Calculated properties

* amorphous Ga-Zn oxide (Ga:Zn = 5:1), Zn atom (neighbours O at 1.96, 1.96, 2.07 and 2.08 Å; nearest metal Ga at 2.92 Å; 3.93 Å from the defect) at an O vacancy (charge +2; the missing O was bonded to 3 Ga; nearest metals Ga at 1.5 Å, Ga at 2.0 Å, Ga at 2.8 Å, Ga at 3.0 Å and Ga at 3.4 Å): LAK ΔSCF on r2SCAN geometries (remark: not checked against measurements; a learned potential made the glass; without the cell's charged background, about 0.2 eV higher per unit of positive charge) Zn 2p core-level shift (CLS) from the mean Zn binding energy in the pristine film -0.25 eV